Calculations on Sc impurity at the Sigma 3 (111) symmetric tilt boundary about [1-10] in bcc Mo (one solute atom per 0.69 nm²) with PBEsol (remark: the same calculation in r2SCAN missed its lab check) yield an energy change on moving the solute from a substitutional site in bulk Mo to the most stable segregation site of -0.31 eV.